Calculated properties

Rh2O3(II)-type ferric oxide, -2.25% biaxial strain in the (100) plane by HSE06 => magnetic moment 2.00 μB/atom [observed: unstrained Fe2O3 (maghemite (γ)): saturation moment per atom 0.5 μB]
ScGeIO6 (P312, trigonal), on the lattice of ScPbIO6 by M05 => onset of strong absorption (10 per μm) 4.963 eV, reflectance at 589 nm 10.91 %, refractive index at 589 nm 1.986, extinction coefficient at 589 nm 0.000, refractive index at 193 nm 2.505, extinction coefficient at 193 nm 0.681